{"compound": "Hf2 Se1 Te5 Zr1", "space_group": "P3m1", "system": "Ta_Hf (next to 6 Te), 1/8 substitution", "method": "HSE06+D3(BJ)", "mean density of states in a window of roughly ±0.4 eV centred on EF [states/eV per atom]": 0.201}
{"compound": "C2 Mo1 Ta1 V1", "space_group": "R3m", "system": "Mo_V⁰, simulation box of 35 atoms", "method": "DFT (PBEsol)", "mean density of states in a window of roughly ±0.4 eV centred on EF [states/eV per atom]": 0.586}